First-principles data

| Crystal | System | Functional | Remark | Result |
|---|---|---|---|---|
| α-quartz SiO2(0001) with 9.7 geminal silanols per nm² | etch step (*O)2SiF2 + CF4(g) → (*O)SiF3 + *OCF3 (CF4 breaking the Si-O back bond), 1.44 nm² cell | rev-vdW-DF2//r2SCAN+rVV10 | not checked against measurements | initial-state adsorption energy Ead (negative for binding) -0.14 eV; product energy minus the sum of the isolated reactant energies 1.99 eV; product energy relative to the separated reactants at the best site found 1.31 eV |
| silicon (100) surface in the 2×1 reconstruction with one fluorine atom at each end of every dimer | etch step (*O)(*Si)(*SiF)SiF + HF(g) → (*O)(*Si)SiF2 + *SiHF (HF breaking the Si-Si dimer bond; O inserted in one of its back bonds), 1.18 nm² supercell | HSE06-D3(BJ)//r2SCAN+rVV10 with a CCSD(T) cluster correction | not checked against measurements | initial-state adsorption energy Ead (negative for binding) -0.28 eV; product energy minus the sum of the isolated reactant energies -1.99 eV |